crystal; symmetry; system; experiment; theory; remark; result
TaNb5C6; R32; -; -; DFT (LDA); -; density of states within about 0.4 eV of the Fermi level 0.431 states/eV per atom
Ti3MoAl8; No. 8; -; -; DFT-r2SCAN; -; volume 15.5 Å³ per atom
Sr4SbNBr2; No. 11; -; -; DFT-PBEsol; -; calculated smallest direct gap 0.349 eV
HfZr2S5Te; No. 1; -2% biaxial strain in the (001) plane; -; LC-ωPBE; -; calculated smallest direct gap 6.292 eV
LaAuTe2; Pc; -; -; DFT-HSE06; -; volume 38.4 Å³ per atom
Sb2CrO2S3; No. 139; spins alternating (110) planes; -; HISS; -; "density of states within about 0.4 eV of the Fermi level 0.283 states/eV per atom; largest spin moment on one atom 2.830 μB"
V2Cr2Al5; No. 71; +2% biaxial strain in the (001) plane; -; DFT-PBEsol; -; strain normal to the (001) plane -0.952 %
CuS2O7; No. 2; at 3 GPa; -; B3PW91; -; calculated band gap 3.88 eV
Ag3SiTe4; No. 121; on the lattice of Cu3SiTe4; -; DFT-HSE06; -; calculated band gap 0.00 eV
Cd2Ru3O8; C2/m; -; -; DFT-HSE06; doubtful; formation energy -1.00 eV per atom
ZrW2Se8; No. 164; -; -; r2SCAN+D3(BJ); -; "density 5.694 g/cm³; mean distance to the nearest neighbour 2.328 Å; lattice constant a 7.575 Å; lattice constant c 6.401 Å; mean distance from the W site to its 4 nearest neighbours 2.308 Å"
SrCaIrRh3; No. 160; -; -; PET-MAD-S 1.6 (machine-learned potential); -; volume 18.4 Å³ per atom
CS2; No. 136; at 2 GPa; -; HSE03; -; calculated smallest direct gap 3.288 eV
Ga4AlAs3Sb2; Imm2; at 1 GPa; -; DFT-PBEsol; doubtful: the gap is so narrow that the bands may be inverted; hole mass (harmonic mean over directions) 0.064 m_e
C; No. 63; -; -; DFT-r2SCAN; -; energy relative to the C2/m structure 82.97 meV/atom
A15 Nb; -; -; Nb (Im-3m): density 8.57 g/cm³ (at STP); DFT-r2SCAN; -; "lattice constant a 5.290 Å; density 8.335 g/cm³; mean distance to the nearest neighbour 2.723 Å"
Ca3AsBrCl2; P4/mmm; -; -; BEEF-vdW; -; volume 29.1 Å³ per atom
In2Ga2AsSb3; No. 166; -1.5% uniaxial strain along [0001]; -; DFT-PBEsol; doubtful; density of states within about 0.2 eV of the Fermi level 0.582 states/eV per atom
Ni4AgCu; No. 38; -; -; SOGGA; -; magnetic moment 0.31 μB per atom
BSe; No. 225; -; -; r2SCAN+rVV10; -; "density 5.761 g/cm³; mean distance to the nearest neighbour 2.348 Å; lattice constant a 4.695 Å; shortest distance from B to another atom 2.348 Å"
Hf2Ir2CoNiAl2; P-4m2; +2% uniaxial strain along [100], other dimensions held; -; DFT-r2SCAN; -; "mean distance to the nearest neighbour 2.673 Å; shortest distance from Ni to its first shell of neighbours 2.672 Å; longest distance from Ni to its first shell of neighbours 2.737 Å"
GaAl3P4; No. 25; +1.5% biaxial strain in the (100) plane; -; DFT-PBEsol; -; static dielectric constant 11.3
CsLiZrF6; No. 149; +3% biaxial strain in the (0001) plane, other dimensions held; -; vdW-DF-cx; -; hole mass (harmonic mean over directions) 3.304 m_e
Ga2NAs; No. 160; +0.8% biaxial strain in the (0001) plane; -; DFT-PBEsol; -; volume 16.9 Å³ per atom